Computed values

Compound & Symmetry & System & Method & Remark & Result \\
\hline
amorphous oxide with a metal composition of In:Ga:Zn = 3:1:2 & - & O atom (bonded to 2 In and 2 Zn; 3.04 Å from the defect) at an O vacancy (charge +2; the missing O was bonded to 2 In and 1 Zn; nearest metals Zn at 2.2 Å, In at 2.6 Å, In at 2.6 Å, Zn at 2.9 Å and In at 3.1 Å) & LAK on r²SCAN geometries & such values missed their lab check; a learned potential made the glass & ¹⁷O QCC (C_Q) -1.80 MHz \\
oxygen vacancy in amorphous In–Ga–O (In:Ga = 1:2) & - & 180-atom sample no. 3 & HISS + transition-state theory with r²SCAN prefactors & a learned potential made the glass; not checked against measurements & log10 of the defect diffusion coefficient in cm²/s for charge state +2 at 100 °C -19.4; log10 of the defect diffusion coefficient in cm²/s for charge state +2 at 200 °C -15.1; log10 of the defect diffusion coefficient in cm²/s for charge state +2 at 300 °C -12.3; log10 of the defect diffusion coefficient in cm²/s for charge state +2 at 400 °C -10.4 \\
Te-substituted rutile TiO$_2$ (4 Te_Ti per 8-f.u. cell) & - & one quasi-random cell, stress-free, space group P1, the ideal rutile cell's axes a ≤ b & r²SCAN+rVV10 & this method missed its lab check; functionals give different forms of the rutile cell; the cell is polar, so this may be a frozen ferroelectric's response; undoped rutile TiO2 comes out much too soft & fraction of the b-axis ionic permittivity due to the soft mode 0.13 \\
amorphous InGaZnO$_4$ with 6.9 OH/nm² & - & band of the O-H stretch of OH bonded to Al and In (one mode per cell) at the reacting site after the step O-H* + AlMe3 → O-AlMe2* + CH4, 1.2 nm² cell & rev-vdW-DF2 & such values missed their lab check in r2SCAN+rVV10; one small patch, and a learned potential made the glass; the product may have lower forms & ω$_{harm}$ 3704 1/cm \\
a-InZnO (In:Zn = 1:5) & - & Zn atom (bonded to 4 O; 3.89 Å from the defect) at an O vacancy holding one H (charge +1; as H on metal; the missing O was bonded to 4 Zn; nearest metals Zn at 1.9 Å, Zn at 2.0 Å, Zn at 2.2 Å, Zn at 2.3 Å and Zn at 2.7 Å) & HSE06 on r²SCAN geometries & such values missed their lab check; a learned potential made the glass & nuclear quadrupole coupling constant C_Q of ⁶⁷Zn 35.3 MHz \\
the reaction Si3H8* → SiH3SiHSiH3* + H* on Co/Si-terminated CoSi(100) precovered with 2.6 acac per nm² & - & 1.56 nm² cell, acac: acetylacetonate & harmonic transition-state theory on rev-vdW-DF2 & this method missed its lab check on clean surfaces' barriers; an adsorbate has partly split; it may split as it lands & decadic logarithm of the forward rate coefficient in s⁻¹ at 200 °C 11.1; decadic logarithm of the forward rate coefficient in s⁻¹ at 300 °C 11.5; decadic logarithm of the forward rate coefficient in s⁻¹ at 400 °C 11.8 \\
the reaction SiH3CH3* → CH3* + SiH3* on Si-terminated Mo5Si3(110) & - & - & r²SCAN+rVV10//rev-vdW-DF2 & not checked against measurements & reaction energy with each species adsorbed separately -0.17 eV \\
homogeneous gas-phase protolytic reaction between In(CH$_3$)$_3$ and H$_2$O$_2$ producing In(CH$_3$)$_2$(OOH) and CH$_4$ & - & - & CCSD(T)//ωB97X-D3(BJ) & the same calculation in ωB97M-V missed its lab check on activation energies; its basis overbinds saddles with such heavy atoms, so the barrier is probably too low & singlet TS enthalpy relative to isolated reactants (T = 298 K) 24.9 kJ/mol \\
MoSi$_2$ & P6$_2$22 & C40 structure, in tension along [10-10], other stresses relaxed & DFT-r2SCAN & treated as a metal, though r2SCAN gives it a small gap & frequency of the softest non-translational phonon mode in a small supercell under 12.5% tensile strain (negative values denote imaginary modes) 2.65 THz \\
adsorbate-free Cu (100) facet & - & Cl atom (in Cl3Si; bonded to Si, and to Cu of the surface; one of 2 alike) of reacted SiCl4 (split into Cl3Si (on Cu) and Cl (on Cu)), coverage 0.99 per nm² & r²SCAN ΔSCF on r²SCAN+rVV10 geometries & its lab check passed, but had no case like this; other products may be lower & Cl 2p3/2 core-level binding energy (CLBE, Fermi-level reference, aligned to one measured peak) 199.25 eV \\
stack of α-In2Se3-type In2S3 (fourfold side down), α-In2Se3-type In2S3 (fourfold side up) and α-In2Se3-type In2S3 (fourfold side down) (bottom to top) in AbBcA BaCcB CaAbC stacking & - & sites lettered from the bottom, anions in capitals & optB86b-vdW & not checked against measurements; this method probably binds layers somewhat too strongly & interlayer adhesion energy per interface 19.42 meV/Å^2 \\
amorphous In-Ga-Zn oxide (In:Ga:Zn = 2:3:1) & - & O atom (bonded to 1 In and 2 Ga; 2.66 Å from the defect) at an O vacancy holding one H (charge +1; as H on metal; the missing O was bonded to 3 In and 1 Ga; nearest metals In at 2.3 Å, In at 2.4 Å, Ga at 2.4 Å, In at 2.5 Å and Ga at 2.8 Å) & DFT-r2SCAN & such values missed their lab check; a learned potential made the glass & ¹⁷O QCC (C_Q) 5.44 MHz; asymmetry parameter η of the electric field gradient tensor 0.35 \\